First-principles data

When the band of the Si-O stretch of OH bonded to Si (mixed with the symmetric Si-O stretch of OH bonded to Si; motion of the slab's own bonds; the 3rd highest in wavenumber of 3 such; one mode per cell) at the reacting site after the step O-H* + SiMe3Cl → O-SiMe3* + HCl on a-SiO2 surface at a coverage of 4.1 OH/nm² (supercell cross-section 1.5 nm²) is calculated with rev-vdW-DF2 (remark: such values missed their lab check in r2SCAN+rVV10; one small patch, and a learned potential made the glass; the product may have lower forms), the harm. freq. is 922 cm^-1.